Computed values

Task: estimate the DFT (r2SCAN) result for O trapped at a vacancy of N in Ti2AlN in P63/mmc (remark: not checked against measurements).
Answer: log10 of the vacancies per host atom needed to trap half of the O (100 °C) -33.8, log10 of the vacancies per host atom needed to trap half of the O (400 °C) -19.0 and log10 of the vacancies per host atom needed to trap half of the O (800 °C) -12.1